Formula, Space group, System, Functional, Remark, Result, expt.
Hg₆S₂Se₃Te, #156, +2% biaxial strain parallel to (0001), r²SCAN, -, cell length a 4.442 Å; cell parameter along the c axis 21.06 Å; ρ_calc 7.533 g/cm³; ⟨dNN⟩ 2.656 Å; shortest Te nearest-neighbour distance 2.795 Å; longest Te bond length in the first coordination shell 2.859 Å, -
TiVGe₄, #22, uniaxial strain ε = -1.6% along [100], PBE, -, cell length a 4.904 Å; length of lattice vector b 8.558 Å; cell parameter along the c axis 8.772 Å; ρ_calc 7.024 g/cm³; ⟨dNN⟩ 2.611 Å; shortest Ti nearest-neighbour distance 2.611 Å, -
YHfC4, Pmmm, +0.5% biaxial strain in the (001) plane, PBEsol, -, cell length a 2.747 Å; length of lattice vector b 3.633 Å; cell parameter along the c axis 6.111 Å; ρ_calc 8.590 g/cm³; ⟨dNN⟩ 1.890 Å; shortest Y nearest-neighbour distance 2.733 Å, -
Li₆SiMoO₈, #6, +1.5% biaxial strain parallel to (001), PBE, -, cell length a 5.087 Å; length of lattice vector b 6.440 Å; cell parameter along the c axis 5.411 Å; ρ_calc 2.751 g/cm³; ⟨dNN⟩ 1.796 Å; shortest Si nearest-neighbour distance 1.659 Å, -
WMo₂, #69, uniaxial strain ε = -1% along [001], PBEsol, -, cell length a 3.145 Å; length of lattice vector b 4.458 Å; cell parameter along the c axis 13.20 Å; ρ_calc 13.48 g/cm³; ⟨dNN⟩ 2.701 Å; shortest W nearest-neighbour distance 2.708 Å, -
In3AlN4, Pc, -, r²SCAN, -, cell length a 5.553 Å; length of lattice vector b 6.890 Å; cell parameter along the c axis 5.915 Å; ρ_calc 6.272 g/cm³; ⟨dNN⟩ 2.018 Å; lattice parameter β (conventional cell) 90.09 °, -
Mn₂Fe₂PtNi₅, #99, uniaxial strain ε = +0.5% along [001], PBE, -, cell length a 2.649 Å; cell parameter along the c axis 17.39 Å; ρ_calc 9.659 g/cm³; ⟨dNN⟩ 2.534 Å; shortest Pt nearest-neighbour distance 2.649 Å; longest Pt bond length in the first coordination shell 2.669 Å, -
Ge₂Si₃O₁₀, #5, -0.5% biaxial strain parallel to (001), PBE, -, cell length a 10.51 Å; length of lattice vector b 10.21 Å; cell parameter along the c axis 7.898 Å; ρ_calc 1.995 g/cm³; ⟨dNN⟩ 1.656 Å; shortest Si nearest-neighbour distance 1.616 Å, -
cubic perovskite CaCoO₃, -, at 4 GPa, PBEsol, -, cell length a 3.678 Å; ρ_calc 4.907 g/cm³; ⟨dNN⟩ 1.991 Å; shortest Ca nearest-neighbour distance 2.600 Å; longest Ca bond length in the first coordination shell 2.601 Å; (V − V0)/V0 -2.090 %, "CaCoO3 (cubic perovskite, Pm-3m) at ambient pressure: a = 3.734 Å"
Sn₂ZrTiO₆, #160, -, PBEsol, -, cell length a 5.711 Å; cell parameter along the c axis 14.18 Å; ρ_calc 5.877 g/cm³; ⟨dNN⟩ 2.001 Å, -
NbVO₄, #65, +0.75% biaxial strain parallel to (001), PBEsol, not the ground state, cell length a 6.600 Å; length of lattice vector b 6.686 Å; cell parameter along the c axis 2.941 Å; ρ_calc 5.319 g/cm³; ⟨dNN⟩ 1.971 Å; shortest O nearest-neighbour distance 1.959 Å, -
Cu₂SnGeO₆, #146, -, PBEsol, -, cell length a 5.113 Å; cell parameter along the c axis 13.66 Å; ρ_calc 6.675 g/cm³; ⟨dNN⟩ 1.954 Å, -